First-principles data

Compound & Space group & Functional & Remark & Result \\
\hline
ZrHf$_{2}$Se$_{3}$S$_{3}$ & Cm & HSE06+D3(BJ) & doubtful: it includes the strain energy of another functional's geometry & enthalpy of formation -1.7 eV per atom \\
RhPt$_{2}$Al$_{3}$ & P4/mmm & v2-sregTM & - & DOS near E$_{F}$ (about ±0.2 eV) 0.377 states/eV per atom \\